Calculated properties

- MoCr8, (101) film, about 8 Å thick ({310} on the underlying cubic axes), with W for the outermost Cr: hybrid DFT (HSE06) E_vac − EF 4.19 eV
- tetragonal MgMo2Si2 (P4/mbm, tetragonal), (100)-oriented surface, 13.2 Å thick layer: hybrid DFT (HSE06) E_vac − EF 4.19 eV
- monoclinic Co3PtPd2 (C2/m, monoclinic), (100)-oriented surface, 16.4 Å thick layer: r²SCAN+rVV10 E_vac − EF 4.68 eV
- trigonal Fe7Co2 (P-3m1, trigonal), (0001)-oriented surface, 21.8 Å thick layer: r²SCAN+rVV10 E_vac − EF 3.78 eV
- tetragonal Au4Al3 (I4/mmm, tetragonal), (110)-oriented surface, 9.8 Å thick layer: DFT (PBEsol) E_vac − EF 4.72 eV
- tetragonal YRu4Sn6 (I-42m, tetragonal), (001)-oriented surface, 14.7 Å thick layer: DFT (PBEsol) E_vac − EF 4.66 eV
- orthorhombic LaAuGaAl2 (Imm2, orthorhombic), (100)-oriented surface, 6.5 Å thick layer: DFT (LDA) E_vac − EF 4.07 eV
- orthorhombic La4SbSe2S (Imma, orthorhombic), (110)-oriented surface, 15.2 Å thick layer: vdW-DF3-opt1 E_vac − EF 2.99 eV
- tetragonal Ca2PdIn (P4/mmm, tetragonal), (110)-oriented surface, 7.4 Å thick layer: DFT (r2SCAN) E_vac − EF 3.18 eV
- orthorhombic Mg4La2PtPd (Amm2, orthorhombic), (010)-oriented surface, 4.3 Å thick layer: hybrid DFT (HSE06) (remark: doubtful) E_vac − EF 2.75 eV
- orthorhombic Pd2NiTe2 (Ibam, orthorhombic), (010)-oriented surface, 22.5 Å thick layer: HISS E_vac − EF 4.91 eV
- tetragonal Ta2Rh2In (I4/mmm, tetragonal), (101)-oriented surface, 9.3 Å thick layer: HISS E_vac − EF 4.15 eV
- orthorhombic MnIr5 (Cmmm, orthorhombic), (010)-oriented surface, 5.7 Å thick layer: hybrid DFT (HSE06) (remark: doubtful) E_vac − EF 5.25 eV
- CsHg2GaSe4, (001) film, about 9 Å thick (on the ordered crystal's own axes), with Cu for the outermost Hg: hybrid DFT (HSE06) (remark: doubtful: a missing or small moment may come from starting with too little spin, or none) E_vac − EF 5.89 eV
- Mo3GeSi5 (Imm2), (010) surface, 19.3 Å film: DFT (PBEsol) E_vac − EF 4.81 eV
- monoclinic IrSiTe (P2_1/c, monoclinic), (001)-oriented surface, 11.6 Å thick layer: HSE12s E_vac − EF 4.67 eV
- URu2Si2 (I4/mmm), (100) surface, 4.1 Å film: DFT (LDA) (remark: not the ground state) E_vac − EF 4.82 eV
- tetragonal V4Al3 (I4/mmm, tetragonal), (100)-oriented surface, 7.8 Å thick layer: DFT (LDA) E_vac − EF 3.81 eV
- AgCoCl3, neutral Co vacancy in a sheet, 20-atom cell: DFT (PBEsol) (remark: not the ground state; doubtful) E_vac − EF 6.04 eV
- tetragonal YbCuSb2 (P4/nmm, tetragonal), (100)-oriented surface, 12.9 Å thick layer: hybrid DFT (HSE06) E_vac − EF 4.34 eV
- Rh2CoSe6, (100)-cut slab, approximately 9 Å thick, indexed in the ordered unit cell, with S on the outermost Se sites: DFT (r2SCAN) E_vac − EF 5.25 eV
- hexagonal La3Rh2NiSn3 (P-62m, hexagonal), (10-10)-oriented surface, 6.5 Å thick layer: DFT (r2SCAN) E_vac − EF 2.35 eV
- monoclinic TaSn3S6Se2 (Pm, monoclinic), isolated sheet, 2-layer slab: rVV10 (remark: doubtful) E_vac − EF 5.56 eV
- orthorhombic Mg2La3Au3Sn (Amm2, orthorhombic), (010)-oriented surface, 13.1 Å thick layer: DFT (PBEsol) E_vac − EF 3.06 eV